| Compound | Symmetry | System | Theory | Computed band gap [eV] |
|---|---|---|---|---|
| Cu2MnMgS4(100) surface | I-42m | 8.0 Å film | PBEsol+DMFT | 0.00 |
| PdPt2Ge4(11-20) surface | R-3m | 4.0 Å film | AM05 | 0.00 |